DFT results

| Compound | Space group | System | Theory | Remark | Result |
|---|---|---|---|---|---|
| stannite Cu2ZnSnS4 | - | niobium on the copper site, 1 of 10 replaced | DFT (r2SCAN) | doubtful: the moment doesn't fit the electron count, so bands are partly filled on this k-mesh | total spin magnetic moment of the cell 0.955 μ_B; largest local magnetic moment (spin contribution) 0.644 μ_B |
| Ga6P5Sb | P3m1 | neutral antimony vacancy defect, 48-atom supercell | BEEF-vdW | doubtful | total spin magnetic moment of the cell 0.999 μ_B; largest local magnetic moment (spin contribution) 0.102 μ_B |
| CuZn2P2O8 | P-1 | mercury on the zinc site, 1 of 4 replaced | TASK | - | total spin magnetic moment of the cell 1.99 μ_B; largest local magnetic moment (spin contribution) 0.682 μ_B |
| chalcopyrite ZnSnSb2 | - | tantalum on the zinc site, 1 of 8 replaced | r2SCAN+rVV10 | doubtful: the moment doesn't fit the electron count, so bands are partly filled on this k-mesh | total spin magnetic moment of the cell 1.667 μ_B; largest local magnetic moment (spin contribution) 0.927 μ_B |
| gamma-GaSe | R3m | rhenium on the selenium site (site 2 of 2), 1 of 14 replaced | vdW-DF-cx | - | total spin magnetic moment of the cell 3 μ_B |
| Rb3KAg2Sb2 | Pm | germanium on the antimony site (site 2 of 2), 1 of 8 replaced | DFT (r2SCAN) | - | total spin magnetic moment of the cell 1 μ_B; largest local magnetic moment (spin contribution) 0.255 μ_B |
| Sr3PbTe4 | Pmmm | neutral Pb vacancy, 32-atom cell | DFT (r2SCAN) | doubtful | total spin magnetic moment of the cell 0.338 μ_B; largest local magnetic moment (spin contribution) 0.229 μ_B |
| AgNCO | Cmcm | iron on the silver site, 1 of 8 replaced | DFT (LDA) | - | total spin magnetic moment of the cell 3.002 μ_B; largest local magnetic moment (spin contribution) 2.871 μ_B |